| Compound | Space group | System | Theory | Remark | Binding energy of interstitial bromine to the vacancy excluding ZPE (positive for attraction) [eV] | Vacancy trap binding energy for the bromine interstitial (attraction positive, r2SCAN ZPVE included) [eV] |
|---|---|---|---|---|---|---|
| Ni1 Si1 | Pnma | bromine trapped by the silicon vacancy, Br next to 6 Ni and 2 Si | PBEsol on rescaled r²SCAN geometries | not checked against measurements; the small cell strains the interstitial, raising its energy | 4.18 | 4.18 |